DFT results

hydroxylated α-Al$_{2}$O$_{3}$(1$\bar{1}$02) substrate with 4.1 × 10¹⁴ terminal and 4.1 × 10¹⁴ bridging OH groups per cm², C atom (in C5H7O2; bonded to H and 2 C) of reacted acetylacetone (enol) (split into C5H7O2 (on Al) and H (on O)), 0.82 nm⁻² coverage
functional: r2SCAN ΔSCF on r2SCAN+rVV10 geometries
remark: not checked against measurements; other products may be lower
core-level C 1s binding-energy shift (relative to C bonded to H and 2 C in gaseous Hacac): -0.57 eV
initial-state part of the C 1s shift (relative to C bonded to H and 2 C in gaseous Hacac): 0.57 eV
final-state (screening) part of the C 1s shift (relative to C bonded to H and 2 C in gaseous Hacac): -1.14 eV

uncovered (111) face of aluminum, C atom (bonded to 3 H and N; one of 4 alike) of intact adsorbed SiMe2(NMe2)2, 0.91 nm⁻² coverage
functional: r2SCAN ΔSCF on r2SCAN+rVV10 geometries
remark: not checked against measurements; the hole is probably overscreened in this small cell
core-level C 1s binding-energy shift (relative to C bonded to 3 H and N in gaseous SiMe2(NMe2)2, after adding the adsorbate-free surface's work function): -0.54 eV
final-state (screening) part of the C 1s shift (relative to C bonded to 3 H and N in gaseous SiMe2(NMe2)2, after adding the adsorbate-free surface's work function): -2.11 eV

Ru(0001) with a quarter monolayer of atomic oxygen adsorbed at hcp hollows in a (2×2) arrangement, C atom (bonded to H and 2 C; one of 4 alike) of intact adsorbed NiCp2, 0.99 nm⁻² coverage
functional: PBEsol ΔSCF on r2SCAN+rVV10 geometries
remark: not checked against measurements; partly dissociated, with a bond stretched by over 18%
core-level C 1s binding-energy shift (relative to C bonded to 4 H in gaseous CH4, after adding the adsorbate-free surface's work function): -2.13 eV

4H-SiC with SiO$_{2}$ films on its polar faces, C atom (bonded to 3 Si at 1.77 to 1.78 Å; 2.1 Å from the defect's centre; 5.9 Å into the 4H-SiC from the interface at the C face (000-1) of 4H-SiC) at a Si vacancy (charge -3; spin moment 1 μB; 3.8 Å into the 4H-SiC from the interface at the C face (000-1) of 4H-SiC) in a stack
functional: r2SCAN ΔSCF on HSE06 geometries
remark: atoms' shifts narrowly missed their lab check; one small model of the interface; the mean of any spin-split line
core-level C 1s binding-energy shift (relative to the mean line inside the 4H-SiC without the defect): -3.08 eV

hydroxylated monoclinic HfO2(-111), with 2.3 terminal OH and 2.3 bridging OH per nm², C atom (in C4H12N2Sb; bonded to 3 H and N; 1.2 Å above the adsorbate-free surface's top heavy atom) of the adsorbed product of the step O-H* + Sb(NMe2)3 → O-Sb(NMe2)2* + HNMe2, coverage 0.76 per nm²
functional: HSE06 ΔSCF on r2SCAN+rVV10 geometries
remark: not checked against measurements; the product may have lower forms; less sure, as electrons probably drifted into a level that the hole pulls down
core-level C 1s binding-energy shift (relative to C bonded to 3 H and N in gaseous Sb(NMe2)3): -0.48 eV

clean cubic TaN(100) in a distorted geometry, C atom (bonded to H and 2 C; C-C 1.40 to 1.46 Å) of intact adsorbed Pt(MeCp)Me3, 0.65 nm⁻² coverage
functional: PBEsol ΔSCF on r2SCAN+rVV10 geometries
remark: not checked against measurements; the thin slab distorts; the surface is metastable, as it has a lower form; partly dissociated, with a bond stretched by over 18%; the slab is probably too thin, so it may be 0.4 eV off
core-level C 1s binding-energy shift (relative to C bonded to H, 2 C and Pt in gaseous Pt(MeCp)Me3, 1.41, 1.43 and 2.33 Å from its heavy neighbours, after adding the adsorbate-free surface's work function): -2.23 eV

uncovered (111) face of iridium, C atom (bonded to N and 3 C; one of 2 alike) of intact adsorbed W(NtBu)2(NMe2)2, 0.63 nm⁻² coverage
functional: RPBE ΔSCF on r2SCAN+rVV10 geometries
remark: not checked against measurements; a charge-transfer final state, so the main line may lie higher
core-level C 1s binding-energy shift (relative to C bonded to N and 3 C in gaseous W(NtBu)2(NMe2)2, after adding the adsorbate-free surface's work function): 0.58 eV

uncovered (110) face of molybdenum, C atom (bonded to N and 3 C; one of 2 alike) of intact adsorbed W(NtBu)2(NMe2)2, 0.65 nm⁻² coverage
functional: PBEsol ΔSCF on r2SCAN+rVV10 geometries
remark: not checked against measurements; partly dissociated, with a bond stretched by over 18%; at best metastable, as a reacted form is lower
core-level C 1s binding-energy shift (relative to C bonded to N and 3 C in gaseous W(NtBu)2(NMe2)2, after adding the adsorbate-free surface's work function): -0.36 eV

bare GaN(10-10), C atom (bonded to F and 2 C, and to Ga of the surface; one of 2 alike) of intact adsorbed hexafluorobutadiene, coverage 1.01 per nm²
functional: PBEsol ΔSCF on r2SCAN+rVV10 geometries
remark: not checked against measurements
core-level C 1s binding-energy shift (relative to C bonded to 2 C and F in gaseous C4F6): -3.00 eV

gaseous iodomethane (CH3I), C atom (bonded to 3 H and I), isolated, in vacuum
functional: all-electron r2SCAN ΔSCF on r2SCAN+rVV10 geometries
core-level C 1s binding-energy shift (relative to C bonded to 4 H in gaseous CH4): 0.82 eV

clean (101)-oriented anatase-type TiO$_{2}$ surface, C atom (bonded to H, N and 2 C; one of 2 alike) of intact adsorbed SiH3(NiPr2), 0.86 nm⁻² coverage
functional: HSE06 ΔSCF on r2SCAN+rVV10 geometries
remark: not checked against measurements
core-level C 1s binding-energy shift (relative to C bonded to H, N and 2 C in gaseous SiH3(NiPr2)): -0.25 eV

bare C54-TiSi2(001), C atom (bonded to O and Co; one of 2 alike) of intact adsorbed dicobalt hexacarbonyl tert-butylacetylene, coverage 0.64 per nm²
functional: RPBE ΔSCF on r2SCAN+rVV10 geometries
remark: not checked against measurements; the thin slab distorts; the surface is metastable, as it has a lower form; partly dissociated, with a bond stretched by over 18%
core-level C 1s binding-energy shift (relative to C bonded to O and Co in gaseous CCTBA, a mean over 6 such atoms, after adding the adsorbate-free surface's work function): -3.28 eV

uncovered (111) face of copper, C atom (in C6H6N; bonded to H and 2 C; one of 4 alike) of the adsorbed product of the step aniline → NHPh* + H* (aniline dissociates at a bond to H), 1.14 nm⁻² coverage
functional: r2SCAN ΔSCF on r2SCAN+rVV10 geometries
remark: not checked against measurements; the product may have lower forms
core-level C 1s binding-energy shift (relative to C bonded to H and 2 C in gaseous aniline, C-C 1.39 to 1.40 Å, after adding the adsorbate-free surface's work function): -0.83 eV
initial-state part of the C 1s shift (relative to C bonded to H and 2 C in gaseous aniline, C-C 1.39 to 1.40 Å, after adding the adsorbate-free surface's work function): 1.57 eV
final-state (screening) part of the C 1s shift (relative to C bonded to H and 2 C in gaseous aniline, C-C 1.39 to 1.40 Å, after adding the adsorbate-free surface's work function): -2.40 eV

bare InP(110), C atom (bonded to O and 2 C, and to P of the surface) of intact adsorbed hexafluoroacetylacetone (enol), coverage 0.68 per nm²
functional: PBEsol ΔSCF on r2SCAN+rVV10 geometries
remark: not checked against measurements
core-level C 1s binding-energy shift (relative to C bonded to O and 2 C in gaseous Hhfac, 1.31, 1.36 and 1.52 Å from its heavy neighbours): -2.47 eV

a-SiO$_{2}$ (4.1 F/nm²), C atom (in C4H8O; bonded to 2 H and 2 C; one of 2 alike) of reacted butanal (inserted into a surface Si-O bond), 0.69 nm⁻² coverage
functional: r2SCAN ΔSCF on r2SCAN+rVV10 geometries
remark: not checked against measurements; one small patch, and a learned potential made the glass; the surface is metastable, as it has a lower form; other products may be lower
core-level C 1s binding-energy shift (relative to C bonded to 2 H and 2 C in gaseous butanal, a mean over 2 such atoms): -0.66 eV
initial-state part of the C 1s shift (relative to C bonded to 2 H and 2 C in gaseous butanal, a mean over 2 such atoms): 0.23 eV
final-state (screening) part of the C 1s shift (relative to C bonded to 2 H and 2 C in gaseous butanal, a mean over 2 such atoms): -0.89 eV

beta-Si$_{3}$N$_{4}$ (0001) (clean surface), C atom (bonded to 2 C and F) of intact adsorbed hexafluorobutadiene, 0.67 nm⁻² coverage
functional: HSE06 ΔSCF on r2SCAN+rVV10 geometries
remark: not checked against measurements; the surface is metastable, as it has a lower form; at best metastable, as a reacted form is lower; less sure, as electrons probably drifted into a level that the hole pulls down
core-level C 1s binding-energy shift (relative to C bonded to 2 C and F in gaseous C4F6): -0.29 eV

AlN(0001), with three F for every four top Al atoms, C atom (in CH3; bonded to 3 H, and to Al of the surface) of reacted InMe3 (split into C2H6In (on Al and F) and CH3 (on Al)), coverage 1.00 per nm²
functional: PBEsol ΔSCF on r2SCAN+rVV10 geometries
remark: not checked against measurements; the slab has an unscreened polarization field; other products may be lower
core-level C 1s binding-energy shift (relative to C bonded to 3 H and In in gaseous InMe3): -0.78 eV

clean, dimerized Si$_{0.5}$Ge$_{0.5}$(100) with p(2x2) dimer buckling, C atom (bonded to F and 2 C; one of 2 alike) of intact adsorbed hexafluorobutadiene, 0.82 nm⁻² coverage
functional: HSE06 ΔSCF on r2SCAN+rVV10 geometries
remark: not checked against measurements; one random arrangement of the alloy; less sure, as electrons probably drifted into a level that the hole pulls down
core-level C 1s binding-energy shift (relative to C bonded to 2 C and F in gaseous C4F6): -2.35 eV

clean (100) surface of MgO, C atom (in a molecule with no bond to the surface; bonded to 3 H and C; one of 2 alike) of intact adsorbed Ru(EtCp)2, 0.71 nm⁻² coverage
functional: HSE06 ΔSCF on r2SCAN+rVV10 geometries
remark: not checked against measurements
core-level C 1s binding-energy shift (relative to C bonded to 3 H and C in gaseous Ru(EtCp)2): -0.78 eV

bare RuAl(110), C atom (bonded to 3 H and N; one of 6 alike) of intact adsorbed SiH(NMe2)3, coverage 1.00 per nm²
functional: RPBE ΔSCF on r2SCAN+rVV10 geometries
remark: not checked against measurements; at best metastable, as a reacted form is lower; the hole is probably overscreened in this small cell
core-level C 1s binding-energy shift (relative to C bonded to 3 H and N in gaseous SiH(NMe2)3, after adding the adsorbate-free surface's work function): -0.48 eV

bare 2×2 adatom–rest-atom reconstructed (111) face of Si, C atom (bonded to H and 2 C; C-C 1.36 to 1.49 Å) of intact adsorbed aniline, 0.65 nm⁻² coverage
functional: HSE06 ΔSCF on r2SCAN+rVV10 geometries
remark: not checked against measurements; the real surface's full reconstruction is left out
core-level C 1s binding-energy shift (relative to C bonded to H and 2 C in gaseous aniline, 1.39 and 1.40 Å from its heavy neighbours): -1.58 eV

Ge, Bi-C pair (Bi$_{\mathrm{Ge}}$–C$_{\mathrm{Ge}}$), at the measured lattice, charge -1, atom: C with 3 Ge at 1.98 to 2.00 Å, part of the defect
functional: HSE06 ΔSCF on r2SCAN geometries
remark: such values missed their lab check; one k-point can split like atoms by about 0.3 eV
core-level C 1s binding-energy shift (relative to C on Ge's site at charge 0): -1.72 eV

uncovered (0001) face of cobalt, C atom (bonded to H, 2 C and Co; one of 5 alike) of intact adsorbed CoCp(CO)2, 1.19 nm⁻² coverage
functional: r2SCAN ΔSCF on r2SCAN+rVV10 geometries
remark: not checked against measurements
core-level C 1s binding-energy shift (relative to C bonded to H, 2 C and Co in gaseous CoCp(CO)2, after adding the adsorbate-free surface's work function): -1.48 eV
initial-state part of the C 1s shift (relative to C bonded to H, 2 C and Co in gaseous CoCp(CO)2, after adding the adsorbate-free surface's work function): 0.85 eV
final-state (screening) part of the C 1s shift (relative to C bonded to H, 2 C and Co in gaseous CoCp(CO)2, after adding the adsorbate-free surface's work function): -2.33 eV

monoclinic Ga$_{2}$O$_{3}$, C-Sn pair (C$_{\mathrm{O}}$–Sn$_{\mathrm{Ga}}$), charge -1, on the O site with 4 Ga at 1.87 to 2.07 Å and the Ga site with 6 O at 1.94 to 2.07 Å, atom: C with 3 Ga at 1.88 to 1.97 Å and 1 Sn at 2.06 Å, part of the defect
functional: HSE06 ΔSCF on r2SCAN geometries
remark: such values missed their lab check
core-level C 1s binding-energy shift (relative to interstitial C at charge +4): -11.72 eV

uncovered (110) face of tungsten, C atom (bonded to 3 H and C; one of 4 alike) of intact adsorbed Si(OEt)4, 0.88 nm⁻² coverage
functional: r2SCAN ΔSCF on r2SCAN+rVV10 geometries
remark: not checked against measurements; partly dissociated, with a bond stretched by over 18%; at best metastable, as a reacted form is lower
core-level C 1s binding-energy shift (relative to C bonded to 3 H and C in gaseous Si(OEt)4, after adding the adsorbate-free surface's work function): -0.40 eV
initial-state part of the C 1s shift (relative to C bonded to 3 H and C in gaseous Si(OEt)4, after adding the adsorbate-free surface's work function): 1.54 eV
final-state (screening) part of the C 1s shift (relative to C bonded to 3 H and C in gaseous Si(OEt)4, after adding the adsorbate-free surface's work function): -1.94 eV

clean (110) surface of GaAs, C atom (bonded to H, 2 C and Hf; one of 5 alike) of intact adsorbed HfCp(NMe2)3, 0.74 nm⁻² coverage
functional: PBEsol ΔSCF on r2SCAN+rVV10 geometries
remark: not checked against measurements
core-level C 1s binding-energy shift (relative to C bonded to H, 2 C and Hf in gaseous HfCp(NMe2)3): -0.05 eV

4H-SiC, Al-Si pair (Al$_{\mathrm{Si}}$–Si$_{\mathrm{C}}$), 4H polytype, charge +1, on the Si site with 4 C at 1.88 to 1.89 Å and the C site with 4 Si at 1.89 Å, atom: C with 3 Si at 1.86 to 1.92 Å and 1 Al at 1.92 Å, 1.9 Å from the defect
functional: PBEsol ΔSCF on r2SCAN geometries
remark: such values missed their lab check
core-level C 1s binding-energy shift (relative to the same site in the perfect crystal): 0.06 eV
core-level C 1s binding-energy shift (relative to the mean over C's sites in the perfect crystal): 0.03 eV